Calculated properties

Zn at the Σ3 (111)[1-10] symmetric tilt grain boundary (coherent twin) in fcc Rh, substituting for Rh, 5.33 solute atoms per nm² | r2SCAN + Landauer transport (remark: this method missed its lab check on pure metals' clean boundaries; may not be converged) | RA_doped − RA_clean: 0.321 fΩ m² | area-specific resistance: 0.394 fΩ m² | average reflection probability R: 46.7 % | specific Landauer conductance (per unit area): 1.183 ×10¹⁵ S/m²
perovskite BaTiO3:La,Ga (1 La_Ba + 1 Ga_Ti per 8 f.u.), R3m, one SQS, σij = 0 | r2SCAN+rVV10 (remark: not checked against measurements) | O-projected weight of the valence band edge: 0.99 | proportion of the conduction band edge derived from titanium states: 0.90 | proportion of the conduction band edge derived from oxygen states: 0.08
ZnTe:P (F-43m, [P] = 1.1×10²¹ cm⁻³, 6.25% of the Te sublattice), periodically repeated neutral impurity, at the pure host's r2SCAN+rVV10 lattice constants, SOC not included | HSE06 on r2SCAN geometries (remark: not checked against measurements) | E_VBM − EF of the pure host at equal hole concentration with a homogeneous compensating background charge: 0.260 eV
orthorhombic Pmc2₁ MgZnO2 with Mo at 1.3×10²¹ cm⁻³ on 6.25% of Mg sites, ordered alloy, periodic array of neutral dopants, at the undoped r2SCAN lattice, site symmetry 1, no spin-orbit coupling | TASK on r2SCAN geometries (remark: not checked against measurements) | calculated band gap of the pristine host: 3.779 eV
the first transition state in the aqueous cleavage of the Si-N bond of Si(NH2)(OH)2-NHSiH3 (a cluster model of silicon nitride) by HF with H3PO4, 3 further explicit waters, etchant at 1 mol/L, its parts already together, associative path; at this point: Si-O forms | B3LYP-D4/C-PCM | interatomic distance r(Si-N) for the bond to the departing group: 1.703 Å | unsigned wavenumber of the imaginary mode: 64 cm⁻¹ | d(Si–O) of the forming bond: 2.791 Å | angle between the incoming and leaving groups at the reaction center: 82 degrees
4H-SiC, defect pair of a silicon-on-carbon antisite and a vanadium-on-silicon substitution, 4H polytype, charge +2, spin 1/2, on the hexagonal site of C and the hexagonal site of Si, about Cs symmetry, nucleus: V with 4 C at 2.14 to 2.39 Å and 6 Si at 2.17 to 2.64 Å, part of the defect and with the most spin | r2SCAN on HSE06 geometries (remark: transition-metal guests' couplings missed their lab check; the orbital term is left out, and may be large) | isotropic hyperfine constant a_iso of vanadium-51: 5.07 MHz | A_dip(⁵¹V) (A∥ = A_iso + 2A_dip): -55.4 MHz
thermal ALD, film: CoSi2, starting surface: CoSi2(110), mixed Co/Si termination, pulse sequence: Co(CH2CHCH2)(CO)3, Si2Cl6, H2, doses: 10 Pa for 2 s then 100 Pa for 10 s then 100 Pa for 10 s, with 5 s purges | a mean-field microkinetic model on rev-vdW-DF2 (worse than guessing on published processes) (remark: this model missed its lab check; the model has no sink for the precursor's carbon, so any that stays limits growth; no growth of CoSi2; that may be false, as this functional puts deposition too far uphill; not yet steady) | net Co atom uptake per ALD cycle at 100 °C: 0.00 atoms/nm² | net Si atom uptake per ALD cycle at 100 °C: 0.00 atoms/nm²
a-GaZnO (Ga:Zn = 2:1), O atom (neighbours Zn at 1.92 Å (which has 4 O), Zn at 2.00 Å (4 O), Ga at 2.04 Å (5 O), Ga at 2.05 Å (5 O); 3.74 Å from the defect) at interstitial H (charge -1; as H on metal; nearest metals Ga at 1.5 Å, Ga at 2.6 Å, Ga at 2.8 Å, Ga at 3.1 Å and Zn at 3.1 Å) | HSE06 on r2SCAN geometries (remark: such values missed their lab check; a learned potential made the glass; usually not the lowest form at this charge; includes a lasting rearrangement of the glass) | ¹⁷O NMR quadrupolar coupling parameter C_Q: -2.11 MHz | asymmetry parameter η of the electric field gradient tensor: 0.72
aqueous [Te(HO2)2(OH)2(H2O)], distorted square pyramidal, singlet, ligand bound by 2 O, protonated at O ×2; ligand, in any protonation state: peroxide | ωB97M-V/SMD//B3LYP-D4 with no outer waters | partial charge on Te from IAO population analysis: 2.08 e | average net charge per HO2 ligand from IAO population analysis: -0.59 e | average intrinsic atomic orbital (IAO) charge per OH ligand: -0.47 e | IAO charge on the water ligand: 0.05 e | IAO charge on the most positive H: 0.422 e
bare amorphous Al2O3, one impact of a neutral 25 eV Ar atom, incident along the normal, aimed at a point 0.1 Å from the highest atom, which is O, on a line that passes 0.10 Å from O at the top and 1.49 Å from Al 0.5 Å below the top, slab at 0 K, depths below the host's highest atom, negative above it | r2SCAN molecular dynamics (remark: the total energy wasn't well conserved; one trajectory, not a mean; a learned potential made the glass) | Ek(projectile) at t = 62.6 fs: 0.40 eV | Ek(projectile) at t = 103.8 fs: 0.24 eV | Ek(projectile) at t = 146.3 fs: 0.40 eV | Ek(projectile) at t = 186.8 fs: 0.53 eV | Ek(projectile) at t = 261.4 fs: 0.63 eV | Ek(projectile) at t = 297.4 fs: 0.66 eV
lone Au adatom on 1.5% biaxially compressed Cu(111) | r2SCAN+rVV10 (remark: this method missed its lab check on metal adatoms) | Eb of the adatom relative to the free atom (negative = bound): -3.414 eV
CdTe, erbium-on-cadmium substitution, chemical potentials referenced to the elemental phases | rev-vdW-DF2 with HSE06 band edges (remark: the guest's 4f shell is frozen; not checked against measurements) | defect formation energy with EF halfway between the VBM and CBM: -1.44 eV | most stable charge state with the Fermi level at midgap: 1 e
BiSbTe3 [#10], interstitial arsenic atom, chemically ordered alloy | r2SCAN+rVV10 with HSE06 band edges (remark: a lower state may be missing; a further charge may be stable; this method missed its lab check) | maximum stable charge state: 3 e | lowest stable charge state: -1 e
reaction Cu(Me-amd)* → Cu* + Me-amd* on Al-terminated θ-CuAl2(001) precovered with 6.2 C2H5 per nm², 1.46 nm² cell, Me-amd: N,N'-dimethylacetamidinate | r2SCAN+rVV10//rev-vdW-DF2 (remark: the same calculation in rev-vdW-DF2 missed its lab check on clean surfaces' barriers; the surface itself rearranges; the layer rearranges into a higher form than its reference, and a lower one may exist; the layer has a lower arrangement that the search missed; the barrier may be far too high, as the path may not begin at the reactant's lowest pose; the saddle has no imaginary mode on a rigid slab) | activation energy from the adsorbed reactant: 0.42 eV
B diffusion along the coincidence interface of Cu(111) with Si-terminated 3C-SiC(111), matched at 13:9 surface cells, rotated by 13.9°, SiC strained by -1.4% and -1.4% | PBEsol (remark: the same calculation in r2SCAN missed its lab check; an idealized interface) | energy difference between substitutional B and the most stable state of B there: 0.38 eV | relative energy of interstitial B, referenced to the most stable B state there: 0.00 eV
TiN(001)–amorphous HfO2–TiN(001) junction, O atom (bonded to 3 Hf at 1.99 to 2.31 Å; 2.7 Å from the defect's centre; 4.0 Å into the amorphous HfO2 from the electrode's outer plane) at interstitial O (1.9 Å into the amorphous HfO2 from the electrode's outer plane) in a stack | PBEsol ΔSCF on r2SCAN geometries (remark: atoms' shifts narrowly missed their lab check; one small model of the interface; the stack has a lower, rebuilt form; includes a wider rearrangement of the stack; atoms move off their sites) | XPS binding-energy shift of O 1s from the same atom's defect-free value: -0.30 eV | O 1s binding-energy shift excluding final-state screening, vs. the same atom with no defect: -0.64 eV | final-state relaxation contribution to the O 1s BE shift vs. the same atom with no defect: 0.34 eV
initially bare bixbyite In2O3(111), after replacing 3.4 O per nm² by 2 F each, 1.78 nm² cell | r2SCAN+rVV10 | VBM of the upper half of the slab vs. vacuum: -7.55 eV | local LUMO energy in the slab's upper half (vacuum level as zero): -5.69 eV
reactant complex of the gas-phase ligand exchange Mo((CH3)3CN)2Cl2 + SiH3N(CH3)2 → Mo((CH3)3CN)2(N(CH3)2)Cl + SiH3Cl, S = 0 | PBE0-D3(BJ)//ωB97X-D3(BJ) (remark: not checked against measurements) | 298 K enthalpy referenced to the isolated reactants: -46.0 kJ/mol
Ru impurity at the coincidence interface of (111)-oriented Cu and (110)-oriented W, 1 solute per 1.11 nm², 10:8 surface unit cell match, twist angle 5.3°, W strain -0.3% and -2.3% | r2SCAN (remark: this method missed its lab check; an idealized interface, with no sites tried inside the W; the conductor would break within itself first) | Rice-Wang change in work of separation per solute atom, solute on the Cu fracture surface (negative if embrittling): 1.15 eV | areal change in interface separation energy caused by the solute, solute left on the Cu surface: 0.17 J/m2
bare Au(111) substrate, ordered monolayer of the alcohol C10H5F17O (R-OH → RO* + ½ H2, R = 1H,1H,2H,2H-perfluorodecyl) | r2SCAN+rVV10 on rev-vdW-DF2 geometries (remark: not checked against measurements; without the herringbone reconstruction; a small difference, which magnifies errors) | ΔE per added molecule (2.29 → 2.75 molecules/nm², ΔE < 0 favorable): -0.1 eV | ΔE per added molecule (2.75 → 3.43 molecules/nm², ΔE < 0 favorable): 0.0 eV
reactant complex for gas-phase oxidative addition of HBr to W(CO)5 to give WHBr(CO)5, S = 0 | PBE0-D3(BJ)//ωB97X-D3(BJ) (remark: not checked against measurements) | 298 K enthalpy referenced to the isolated reactants: -69.9 kJ/mol
Ruddlesden-Popper Sr5Ti4O13 with 2 Zr for Ti in 2 formula units, lowest arrangement found, stress-free, space group Cc | HSE06 on r2SCAN+rVV10 geometries (remark: not checked against measurements) | calculated band gap: 3.5 eV
clean monoclinic HfO2(-111) surface, I atom (bonded to Hf, and to Hf of the surface; I-Hf 2.95 Å, I-surface Hf 3.03 Å) of intact adsorbed HfI4, surface coverage 0.76 nm⁻² | r2SCAN+rVV10 | z − z(top heavy atom of the adsorbate-free surface): 1.6 Å
a-InZnO (In:Zn = 1:5), Zn atom (neighbours O at 1.93, 2.00 and 2.07 Å; H at 1.62 Å; nearest metal Zn at 2.57 Å; 1.62 Å from the defect) at an O vacancy holding one H (charge +1; as H on metal; the missing O was bonded to 4 Zn; nearest metals Zn at 1.9 Å, Zn at 2.0 Å, Zn at 2.1 Å, Zn at 3.1 Å and Zn at 3.1 Å) | r2SCAN (remark: such values missed their lab check; a learned potential made the glass) | ⁶⁷Zn C_Q: 18.5 MHz | asymmetry parameter η of the electric field gradient tensor: 0.32
TaC [Fm-3m], I migration by the interstitial mechanism, at rest I takes a site of C and pushes that atom out, under 1 bar of I2, as if the solution stayed dilute and no compound formed | r2SCAN+rVV10 + harmonic transition-state theory on rescaled r2SCAN geometries and vibrations (remark: not checked against measurements; the small cell strains the interstitial, raising its energy; the small cell strains the saddle, raising its energy; a lower path may have been missed) | log₁₀ of the permeability Φ (atoms m⁻¹ s⁻¹) at 100 °C: -245.2 | log₁₀ of the permeability Φ (atoms m⁻¹ s⁻¹) at 400 °C: -128.2 | log₁₀ of the permeability Φ (atoms m⁻¹ s⁻¹) at 800 °C: -73.9
unsaturated bond on a Si atom bonded to three O atoms, close to the interface of SiO2 on Si(001), 3.1 Å into the amorphous SiO2 from interface 1, total charge 0, reaction: Si-Cl + H2O → Si-OH + HCl | HSE06 (remark: one path at one site in one model; the top is that of the reactants' approach, before the bond breaks; the reactants have a lower arrangement; not checked against measurements) | forward barrier height: 0.30 eV
solid Gd(C2H12B2N)3(thf) (C2H12B2N has SMILES [BH3-][N+]([BH3-])(C)C), molecular crystal, space group Pca21, 8 formula units per primitive cell, an ordered model of a disordered crystal | r2SCAN-D4//rev-vdW-DF2 (remark: the same calculation in rev-vdW-DF2 missed its lab check on differences between like compounds) | sublimation energy at 0 K without ZPE: 116.4 kJ/mol | sublimation enthalpy at 298 K from the static energy with a −2RT correction: 111.4 kJ/mol | D4 London dispersion contribution to the sublimation energy (no vibrations): 78.8 kJ/mol
vacant P site near the interface of pseudomorphic In0.5Ga0.5As on InP(001), 2.3 Å from the interface 1 plane, in InP, coordinated to 4 In | HISS (remark: one site in one model; the same calculation in HSE06 missed its lab check) | spacing of the (q/q−1) and (q+1/q) charge transition levels, U_eff = ε(q/q−1) − ε(q+1/q), at q = +2: -0.38 eV | spacing of the (q/q−1) and (q+1/q) charge transition levels, U_eff = ε(q/q−1) − ε(q+1/q), at q = +1: 1.13 eV | spacing of the (q/q−1) and (q+1/q) charge transition levels, U_eff = ε(q/q−1) − ε(q+1/q), at q = 0: -0.13 eV
CO2 on Si(100)(2×1) with a single NH2 and a single H on each dimer, the NH2 groups aligned on one side of the row, coverage 0.85 × 10¹⁴ cm⁻², molecular state | r2SCAN+rVV10 (remark: at best metastable, as a reacted form is lower in r2SCAN+rVV10) | N-H(surf)···O hydrogen bond length (shortest, H···O): 2.29 Å | maximum change in C–O bond length upon adsorption: 0.003 Å
adsorbed CH2NH2 → adsorbed CHNH2 + adsorbed H on η2-CuAl(001) with Al/Cu termination, lattice axes labelled so that b < c < a | harmonic transition-state theory on RPBE//rev-vdW-DF2 (remark: a much lower path may exist) | log10 of the forward rate constant in s⁻¹ at 200 °C: -2.3 | log10 of the forward rate constant in s⁻¹ at 300 °C: 0.6 | log10 of the forward rate constant in s⁻¹ at 400 °C: 2.6 | log10(k_rev/s⁻¹) at 300 °C, per site at unit coverages: 7.5
Al(acac)(CH3)2* on Mo(111), acac: acetylacetonate | RPBE//rev-vdW-DF2 (remark: the same calculation in rev-vdW-DF2 missed its lab check on binding energies) | harmonic Gibbs free energy of adsorption at 10 Pa and 200 °C: 0.37 eV | harmonic Gibbs free energy of adsorption at 10 Pa and 300 °C: 0.71 eV | harmonic Gibbs free energy of adsorption at 10 Pa and 400 °C: 1.04 eV
GaN, defect pair of an indium-on-gallium substitution and a lithium-on-gallium substitution, charge -2, Cs symmetry, local vibrational mode: the 3rd highest of 9, mostly of atoms other than the defect's Li | RPBE at r2SCAN's lattice (remark: may lie within the host's longitudinal optical band) | harmonic wavenumber: 730 cm⁻¹